Simulation summary

formula	functional	remark	result	lab value
zinc selenide/gallium arsenide heterojunction (substrate: GaAs(110))	HSE06+SOC	this method failed a lab check: barrier for electrons	electron barrier from the first layer into the second -0.057 eV	the interface of ZnSe with GaAs: conduction band offset 0.75 eV (in size, (001) face, ZnSe on GaAs(001), Se-rich interface, photoemission)
cubic barium telluride (100)/triclinic HZO(001) [baddeleyite (001)]	r²SCAN+rVV10	-	work of separation 0.96 J/m²; shortest distance across 2.61 Å; interface dipole -1.08 eV	-
cubic TmAu(110)/bixbyite lutetium oxide (110)	r²SCAN+rVV10	this method failed a lab check: work of separation	work of separation 2.32 J/m²	-
rhodium(111) in contact with yttrium disilicate (110)	r²SCAN+rVV10	-	spacing 2.16 Å	-